Compound & Functional & W$_{sep}$ [J/m2] & Work of adhesion (limited to the metal's work of cohesion) [J/m2] & θ$_{c}$ [°] & Interfacial distance [Å] \\
\hline
N-terminated TaN (10$\bar{1}$2) (tungsten carbide structure)–Ni (111) interface & r2SCAN+rVV10 & 2.75 & 2.75 & 83.6 & 1.53 \\